Computed values

r²SCAN ΔSCF on r²SCAN+rVV10 geometries gives a surface Ti atom (bonded to 5 N, and to F of the adsorbate; level with the adsorbate-free surface's top heavy atom; one of 4 alike) beside the adsorbed product of the step MoF6 → MoF5* + F* on bare TiN(100) surface (adsorption density 0.86 nm⁻²) (remark: its lab check passed, but had no case like this; the program warned about the relaxation's electronic state; may be in another magnetic state; the product may have lower forms; may include a change of magnetic state) a Ti 2p3/2 CLS relative to the substrate component of -0.98 eV and a relaxation contribution to the Ti 2p3/2 chemical shift with respect to the substrate peak of -1.41 eV. RPBE ΔSCF on r²SCAN+rVV10 geometries predicts that a surface Ti atom (bonded to 7 Si, and to O of the adsorbate; 0.1 Å below the adsorbate-free surface's top heavy atom) beside reacted NO (split into N (on Si and Ti) and O (on Si and Ti)) on clean (001)-oriented C54 TiSi2 surface (adsorption density 0.64 nm⁻²) (remark: its lab check passed, but had no case like this; the thin slab distorts; the surface is metastable, as it has a lower form; other products may be lower) has a Ti 2p3/2 CLS relative to the substrate component of 0.38 eV.